When a regular Si-Si bond with added 2 F near the interface of SiO2 on Si(001) (0.2 Å into the amorphous SiO2 from interface 2) is calculated with r2SCAN (remark: one site in one model; not checked against measurements), the binding energy (positive if bound) relative to 2 separate atoms of interstitial F 7.0 Å into the Si (Fermi level at the VBM of Si) is 3.12 eV, the binding energy (positive if bound) relative to 2 separate atoms of interstitial F 7.0 Å into the Si (Fermi level at mid-gap of Si) is 3.88 eV and the binding energy (positive if bound) relative to 2 separate atoms of interstitial F 7.0 Å into the Si (Fermi level at the CBM of Si) is 3.98 eV.